[PBEsol] Ag_Si at the (011) twin boundary in C54 TiSi₂, boundary solute density of one atom per 1.13 nm², a, b and c assigned from shortest to longest axis (remark: not checked against measurements): segregation energy at the most stable site, relative to a substitutional site in bulk TiSi₂ (negative = favorable segregation) = -0.36 eV